Compound	Space group	System	Method	Remark	Result
Ba₃Ir₂H₁₂	#164	hole-type charge carriers	r2SCAN with spin–orbit coupling	The holes are so heavy that they may hop rather than move in bands, which the calculation assumes	S at carrier concentration 1e+18 cm⁻³ and T = 600 K 824 μV/K; S at carrier concentration 1e+19 cm⁻³ and T = 600 K 625 μV/K; S at carrier concentration 1e+20 cm⁻³ and T = 600 K 427 μV/K; S at carrier concentration 1e+21 cm⁻³ and T = 600 K 227 μV/K
AgBiS₂	#166	-	r2SCAN with spin–orbit coupling	The undoped crystal's own electrons and holes change the coefficient by 10 μV/K or more up to 10¹⁹ per cm³ at 600 K and up to 10²⁰ at 900 K, and the second set's often at heavier doping and lower temperature too. Those values hang on the gap, and on giving electrons and holes the same relaxation time. r2SCAN usually makes a gap too narrow. HSE06 gives these bands a gap of 0.67 eV	S_undoped(300 K) 51 μV/K; S_undoped(600 K) 116 μV/K; S_undoped(900 K) 138 μV/K
MnCr₂O₈	#147	-	r2SCAN+U+rVV10	without LO-TO splitting	ω_max(Γ) 1081 cm⁻¹
half-Heusler DyAuPb	-	hole-type charge carriers	HSE06	-	S at carrier concentration 1e+18 cm⁻³ and T = 600 K -22 μV/K; S at carrier concentration 1e+19 cm⁻³ and T = 600 K 10 μV/K; S at carrier concentration 1e+20 cm⁻³ and T = 600 K 140 μV/K; S at carrier concentration 1e+21 cm⁻³ and T = 600 K 49 μV/K